First-principles data

* tetragonal Nb4CrFeB4 in P4/m: DFT-LDA S-wave velocity of the polycrystalline material 4.833 km/s, elastic Debye temperature θD 718.5 K
* tetragonal Rh3Pd(110) in P4/mmm, 7.6 Å film: BLYP calculated electronic band gap 0.00 eV